First-principles data

Task: estimate the r2SCAN+D4 result for C14H8Te2 (P21/c).
Answer: heat of formation 0.1 eV/atom

Q: What does AM05 give for AgCu4S4 (P-3m1)?
A: The atomic volume is 16 Å³/atom.

Task: estimate the r²SCAN result for orthorhombic Ni$_2$Ru$_7$ (Immm, #71).
Answer: volumetric mass density 11.75 g/cm3, nearest-neighbor distance averaged over all atoms 2.554 Å, lattice constant a 2.660 Å, unit cell dimension b 3.728 Å, cell parameter along the c axis 23.52 Å and mean Ru-site bond distance (CN = 12) 2.648 Å

Task: estimate the PBEsol+D3 result for SnMg5Se4Te2 (P3m1).
Answer: CBM effective mass 0.88 m_0